Simulation summary

## double perovskite Sr2ScNbO6 in P2_1/c, #14, (010) facet, 8.5 Å film
HSE03 results
computed smallest direct gap: 4.176 eV

## Fe2Pd3Ni3 in Pmmm, #47, neutral interstitial oxygen (O_i), 32-atom cell
HSE06 results
total spin moment ms of the cell: 42.29 μB
max. atomic spin moment ms: 3.625 μB

## Mg4Pd5Au in P4/mmm, #123, (110) facet, 6.8 Å film
r2SCAN+rVV10 results
work function Φ: 4.37 eV

## Sc2CuS, (110) slab, about 10 Å thick (on the ordered crystal's own axes), with Y for the outermost Sc
r²SCAN results
work function Φ: 2.81 eV